Simulation summary

Task: estimate the r2SCAN molecular dynamics result for one impact of a neutral 15 eV Ar atom on O/Mo(110) (2×1), θ = 0.5 ML, threefold-hollow adsorption (θ_i = 0°, aim point 0.1 Å off the centre of the largest gap between the top atoms, impact parameters 1.57 Å to Mo (0.1 Å below the top) and 1.60 Å to Mo (0.1 Å below the top), T = 0 K, depth zero at the host's topmost atom and positive inward) (remark: one trajectory, not a mean).
Answer: instantaneous slab kinetic energy (t = 183.1 fs) 6.86 eV

Q: What does r2SCAN molecular dynamics give for one impact of a neutral 15 eV Ar atom on bare amorphous InGaZnO4 (incident along the normal, aimed at a point 0.1 Å from the middle of the widest gap between the top atoms, on a line that passes 1.13 Å from O 1.8 Å below the top and 1.83 Å from Zn 2.4 Å below the top, slab at 0 K, depths below the host's highest atom, negative above it) (remark: the total energy wasn't well conserved; one trajectory, not a mean; a learned potential made the glass)?
A: The instantaneous slab kinetic energy (t = 58 fs) is 3.26 eV, the instantaneous slab kinetic energy (t = 87.4 fs) is 4.63 eV, the instantaneous slab kinetic energy (t = 165.4 fs) is 4.51 eV, the instantaneous slab kinetic energy (t = 228.4 fs) is 4.45 eV, the instantaneous slab kinetic energy (t = 270.4 fs) is 3.98 eV and the instantaneous slab kinetic energy (t = 312.4 fs) is 4.35 eV.

Q: What does r2SCAN molecular dynamics give for one impact of a neutral 50 eV Ar atom on Si(111) fully capped with H on top Si sites, 7.8 nm⁻² of which have been exchanged for F (normal incidence, impact parameter 1.72 Å to F (1.6 Å above the top) and 1.72 Å to Si (at the top), slab at 0 K, depths below the host's highest atom, negative above it) (remark: one trajectory, not a mean)?
A: The instantaneous slab kinetic energy (t = 0.8 fs) is 0.00 eV, the instantaneous slab kinetic energy (t = 5 fs) is 0.00 eV, the instantaneous slab kinetic energy (t = 9.2 fs) is 0.01 eV, the instantaneous slab kinetic energy (t = 13.4 fs) is 0.19 eV, the instantaneous slab kinetic energy (t = 17.7 fs) is 1.13 eV and the instantaneous slab kinetic energy (t = 22.1 fs) is 2.33 eV.

Q: What does r2SCAN molecular dynamics give for one impact of a neutral 25 eV Ar atom on low-quartz SiO₂(0001) with 9.7 geminal silanols per square nanometre, in which 6.3 OH per square nanometre have been exchanged for Cl (θ = 0° from the surface normal, impact parameter b = 1.52 Å (Cl, height 0.7 Å) and 1.33 Å (O, depth 2.2 Å), T_slab = 0 K, depth = 0 at the topmost host atom, negative above) (remark: one trajectory, not a mean)?
A: The instantaneous slab kinetic energy (t = 39.4 fs) is 5.20 eV, the instantaneous slab kinetic energy (t = 46.9 fs) is 6.24 eV, the instantaneous slab kinetic energy (t = 57.4 fs) is 8.63 eV, the instantaneous slab kinetic energy (t = 99.4 fs) is 7.54 eV, the instantaneous slab kinetic energy (t = 259.9 fs) is 7.40 eV and the instantaneous slab kinetic energy (t = 393.4 fs) is 4.94 eV.

Task: estimate the r2SCAN molecular dynamics result for one impact of a neutral 5 eV Cl atom on structurally rearranged amorphous Si₃N₄ surface bearing NH₂ and NH groups (normal incidence, impact parameters 1.12 Å to N (4.2 Å deep) and 0.41 Å to Si (5.2 Å deep), slab at 0 K, depth measured from the topmost host atom, positive inward) (remark: one trajectory, not a mean; a learned potential made the glass).
Answer: instantaneous slab kinetic energy (t = 1.3 fs) 0.00 eV, instantaneous slab kinetic energy (t = 13.3 fs) 0.05 eV, instantaneous slab kinetic energy (t = 25.3 fs) 0.06 eV, instantaneous slab kinetic energy (t = 37.3 fs) 0.17 eV, instantaneous slab kinetic energy (t = 49.3 fs) 0.22 eV and instantaneous slab kinetic energy (t = 61.3 fs) 0.44 eV

Q: What does r2SCAN molecular dynamics give for one impact of a neutral 15 eV Ar atom on Cl-covered GaN(0001), θ = 0.75 per top Ga atom (normal impact, aimed 0.1 Å from the top Ga atom, perpendicular distances of the path 1.78 Å to Cl 1.8 Å above the top and 1.85 Å to Cl 1.8 Å above the top, slab temperature 0 K, depth zero at the host's highest atom, positive into the slab, negative above) (remark: one trajectory, not a mean)?
A: The instantaneous slab kinetic energy (t = 46.9 fs) is 4.27 eV, the instantaneous slab kinetic energy (t = 63.7 fs) is 6.79 eV, the instantaneous slab kinetic energy (t = 142.3 fs) is 5.09 eV, the instantaneous slab kinetic energy (t = 206.8 fs) is 5.90 eV, the instantaneous slab kinetic energy (t = 293.8 fs) is 4.15 eV and the instantaneous slab kinetic energy (t = 344.4 fs) is 5.63 eV.